With DFT (PBE), we obtain for the point defect Zn_Al (site 2 of 2) in ordered In0.5Ga0.5AlO3 (space group R3) (substituted fraction x = 1/8) a substitution energy of 5.80 eV.
With DFT (PBE), we obtain for Zn substituting for Al (site 2 of 2) in Ga3Al2Sb5 (space group Cm) (1 in 6) (remark: doubtful) a substitution energy of 0.37 eV.
Calculations on the point defect B_C in Si2CGe (space group P3m1) (substituted fraction x = 1/9) with vdW-DF-cx (remark: doubtful: it includes the strain energy of another functional's geometry) yield a substitution energy of -1.54 eV.
With DFT-LDA, we obtain for the point defect S_Br in ordered TiNCl0.5Br0.5 (space group Pmm2) (substituted fraction x = 1/4) (remark: doubtful: it includes the strain energy of another functional's geometry) a substitution energy of 2.29 eV.
With SevenNet-l3i5 (machine-learned potential), we obtain for the point defect Pb_Al in AlNb4TiC2 (space group P-6m2) (substituted fraction x = 1/4) a substitution energy of 0.90 eV.
With DFT (PBEsol), we obtain for As substituting for Si (next to 1 Ge and 3 Si) in GeSi2 (space group P-3m1) (under -1.2% of biaxial strain in the (0001) plane ({111} on the underlying cubic axes), 1 in 36) a substitution energy of 0.42 eV.
With PET-OMat-S (machine-learned potential), we obtain for the point defect In_Ge in GeSi5 (space group P-3m1) (substituted fraction x = 1/8) a substitution energy of 1.28 eV.
With PBE+D3(BJ), we obtain for the point defect Br_Cl in CaCl2 (calcium chloride) (space group R-3m) (substituted fraction x = 1/32) a substitution energy of 0.42 eV.
With r2SCAN meta-GGA, we obtain for Ge substituting for Al in InGa2AlO6 (space group R3) (1 in 4) a substitution energy of 5.72 eV.
Calculations on In substituting for Si (site 2 of 2) in Ge3Si3N8 (space group C2) (1 in 6) with DFT (PBE) (remark: doubtful: it includes the strain energy of another functional's geometry) yield a substitution energy of 3.99 eV.
With DFT-LDA, we obtain for Al substituting for In (site 1 of 4) in In4TeSe2S (space group P3m1) (1 in 16) (remark: doubtful: it includes the strain energy of another functional's geometry) a substitution energy of -0.38 eV.
With r2SCAN meta-GGA, we obtain for the point defect Sr_Rb in ordered Cs0.5Rb0.5SbO3 (space group Fm-3m) (substituted fraction x = 1/4) a substitution energy of -5.24 eV.
With MACE-MPA-0+D3(BJ) (machine-learned potential), we obtain for the point defect B_Ge in chalcopyrite CaGeN2 (substituted fraction x = 1/8) a substitution energy of 0.07 eV.
Calculations on the point defect In_Ga (next to 6 Ga, 2 Hf and 4 Ti) in ordered Hf0.5Ti0.5Ga2 (space group I-4m2) (substituted fraction x = 1/16) with DFT (PBE) (remark: doubtful: it includes the strain energy of another functional's geometry) yield a substitution energy of 0.72 eV.
Calculations on the point defect In_Si (10-fold site) in NiCoSi4 (space group R-3m) (substituted fraction x = 1/16) with MACE-MPA-0 (machine-learned potential) yield a substitution energy of 1.58 eV.
Calculations on the point defect Cu_Ni in fluorite-type nickel disilicide (substituted fraction x = 1/8) with r2SCAN meta-GGA yield a substitution energy of 2.00 eV.